Computed values

## 4H-SiC, Ti-vacancy pair (Ti_Si–Vac_Si), on the hexagonal site of Si and the quasi-cubic site of Si, net spin 2 μB at charge 0 and 3 μB at charge -1, in a metastable form at charge 0
HISS + one-dimensional multiphonon theory with HSE06 coupling results
remark: the same atoms are lower as another defect; may be a broken-symmetry spin state; the spin is unsure; the pair isn't bound at some charges; other routes probably dominate; such values missed their lab check badly, and real capture can be far faster
hole trapping cross-section at 300 K, direct multiphonon mechanism, trap charge -1 before capture: 5.4e-20 cm²